DFT results

Q: What does PBE give for Ni2Cu2N (P4/mmm) (+0.8% uniaxial strain along [110]) (remark: doubtful)?
A: The D(E) averaged from about 0.2 eV below to about 0.2 eV above EF is 0.622 states/eV per atom and the spin polarization near EF is -38.99 %.

Task: estimate the PBEsol result for Si2CGe (Pmn21).
Answer: D(E) averaged from about 0.2 eV below to about 0.2 eV above EF 0.173 states/eV per atom

Task: estimate the revPBE result for tetragonal LaPd₂Ge₂ (I4/mmm, tetragonal).
Answer: D(E) averaged from about 0.2 eV below to about 0.2 eV above EF 0.551 states/eV per atom

Task: estimate the PBE+U+D3(BJ) result for CuAlO2 (P3m1) (remark: doubtful).
Answer: D(E) averaged from about 0.2 eV below to about 0.2 eV above EF 0.121 states/eV per atom

Task: estimate the r2SCAN+rVV10 result for hexagonal WHfSe₂Te₂ (P-6m2, hexagonal).
Answer: D(E) averaged from about 0.2 eV below to about 0.2 eV above EF 0.267 states/eV per atom

Q: What does PBEsol give for L12 TaCo₃ (Pm-3m, cubic) (biaxially strained by -3% in the (111) plane)?
A: The D(E) averaged from about 0.2 eV below to about 0.2 eV above EF is 0.936 states/eV per atom, the average electron speed at the Fermi level is 2.661 10⁵ m/s and the mean in-plane normal stress in the tension-positive convention is -20.95 GPa.

Q: What does r2SCAN+rVV10 give for hexagonal NiBi (P6₃/mmc, hexagonal) (same cell size and shape as NiSb)?
A: The D(E) averaged from about 0.2 eV below to about 0.2 eV above EF is 0.485 states/eV per atom, the average electron speed at the Fermi level is 7.352 10⁵ m/s and the maximum site-projected spin moment is 0.000 μB.

Task: estimate the vdW-DF-cx result for orthorhombic TaVS₅ (Amm2, orthorhombic) (same cell size and shape as TaNbS₅).
Answer: D(E) averaged from about 0.2 eV below to about 0.2 eV above EF 0.664 states/eV per atom, spin polarization near EF 33.76 % and maximum site-projected spin moment 0.918 μB

Task: estimate the PBEsol result for orthorhombic PbHgSSe (Pmm2, orthorhombic) (pressurized to 6 GPa).
Answer: D(E) averaged from about 0.2 eV below to about 0.2 eV above EF 0.216 states/eV per atom and average electron speed at the Fermi level 8.091 10⁵ m/s

Task: estimate the PBE result for PbGe (P63/mmc).
Answer: D(E) averaged from about 0.2 eV below to about 0.2 eV above EF 0.505 states/eV per atom and average electron speed at the Fermi level 10.81 10⁵ m/s

Task: estimate the LDA (VWN) result for hexagonal Ti₆GaSb (P-6m2, hexagonal) (pressurized to 5 GPa).
Answer: D(E) averaged from about 0.2 eV below to about 0.2 eV above EF 1.000 states/eV per atom

Q: What does PBEsol give for tetragonal Zr₂N (P4₂/mnm, tetragonal)?
A: The D(E) averaged from about 0.2 eV below to about 0.2 eV above EF is 0.513 states/eV per atom.

Q: What does r2SCAN give for monoclinic Sc₄SSeTe₄ (C2/m, monoclinic)?
A: The D(E) averaged from about 0.2 eV below to about 0.2 eV above EF is 0.100 states/eV per atom.

Task: estimate the PBE result for orthorhombic TaOS (Pmn2₁, orthorhombic).
Answer: D(E) averaged from about 0.2 eV below to about 0.2 eV above EF 0.438 states/eV per atom

Task: estimate the r2SCAN result for WC-type TaC (P-6m2, hexagonal).
Answer: D(E) averaged from about 0.2 eV below to about 0.2 eV above EF 0.778 states/eV per atom and average electron speed at the Fermi level 3.850 10⁵ m/s

Q: What does PBEsol give for fluorite-type CoSi₂ (Fm-3m, cubic) (biaxially strained by -0.75% in the (111) plane)?
A: The D(E) averaged from about 0.2 eV below to about 0.2 eV above EF is 0.333 states/eV per atom, the average electron speed at the Fermi level is 7.645 10⁵ m/s, the strain-induced change in total energy is 1.652 meV/atom and the mean in-plane normal stress in the tension-positive convention is -2.757 GPa.